DFT results

Q: What does r²SCAN+rVV10 give for an inhibitor layer of aniline (bound by aniline → C6H6N* + H*, opening a bond of the surface) on Si0.5Ge0.5(100) terminated with OH on the Si atom and H on the Ge atom of every dimer, on alternate sides of the row (1.22 nm² supercell, coverage of 0.8 molecules/nm²) (remark: this layer may not form)?
A: The van der Waals surface coverage is 0.25, the largest pinhole diameter is 8.8 Å and the average adsorbate height above the surface (to the top atom of each molecule) is 3.9 Å.

Q: What does r²SCAN+rVV10 give for an inhibitor layer of (dimethylamino)dimethyl(3,3,3-trifluoropropyl)silane (bound by SiMe2(C2H4CF3)(NMe2) + H* → SiC5H10F3* + C2H7N) on amorphous HfO2 surface with an OH density of 6.7 nm⁻² (1.19 nm² supercell, coverage of 0.8 molecules/nm²) (remark: one patch of a glass that a learned potential made)?
A: The van der Waals surface coverage is 0.36, the largest pinhole diameter is 7.3 Å and the average adsorbate height above the surface (to the top atom of each molecule) is 4.5 Å.

Q: What does r²SCAN+rVV10 give for an inhibitor layer of (dimethylamino)trimethylsilane (bound by SiMe3(NMe2) → SiC5H14N* + ½ H2) on bare Ru(10-10) (0.92 nm² cell, 1.1 molecules per nm²)?
A: The van der Waals surface coverage is 0.48, the largest pinhole diameter is 4.4 Å and the average adsorbate height above the surface (to the top atom of each molecule) is 5.0 Å.

Q: What does r²SCAN+rVV10 give for a full inhibitor layer of phenylphosphonic acid (bound by PhPO3H2 + OH* → PC6H6O3* + H2O) on model SiOCH: methylated a-SiO2, 2.8 Si-CH3 nm⁻², 1.4 OH nm⁻² (1.45 nm² supercell, coverage of 0.7 molecules/nm²) (remark: another form might fill its gaps; one patch of a glass that a learned potential made; the slab may have a lower form)?
A: The van der Waals surface coverage is 0.30.

Task: estimate the r²SCAN+rVV10 result for an inhibitor layer of trimethoxy(propyl)silane (bound by Si(nPr)(OMe)3 → SiC6H15O3* + ½ H2) on bare Co(0001) (1.47 nm² cell, 0.7 molecules per nm²) (remark: a molecule has in effect broken).
Answer: van der Waals surface coverage 0.37, largest pinhole diameter 6.5 Å and average adsorbate height above the surface (to the top atom of each molecule) 5.0 Å

Q: What does r²SCAN+rVV10 give for an inhibitor layer of phenol (bound by phenol → C6H5O* + ½ H2) on bare TiN(100) (1.78 nm² cell, 0.6 molecules per nm²) (remark: its electronic state is in doubt)?
A: The van der Waals surface coverage is 0.21, the largest pinhole diameter is 11.5 Å and the average adsorbate height above the surface (to the top atom of each molecule) is 3.1 Å.